{"compound": "SrSbAsO6", "space_group": "P312", "system": "+3% shear strain between [1-100] and [0001]", "method": "r²SCAN", "strong optical absorption onset E_onset at 10 μm⁻¹ [eV]": 4.904, "589 nm reflectivity [%]": 9.092, "index of refraction at 589 nm": 1.863, "imaginary part of the refractive index at 589 nm": 0.000, "index of refraction at 193 nm": 1.861, "imaginary part of the refractive index at 193 nm": 0.539}
{"compound": "orthorhombic TiBr2I2", "space_group": "Cmmm", "method": "vdW-DF2", "calculated lowest direct band-gap energy E_dir [eV]": 0.233}
{"compound": "orthorhombic AlBiTe", "space_group": "Pnma", "method": "LAK", "calculated lowest direct band-gap energy E_dir [eV]": 1.413}
{"compound": "monoclinic C12H6Te6", "space_group": "C2/c", "method": "r2SCAN+D3(BJ)", "atomic volume [A^3/atom]": 17.7}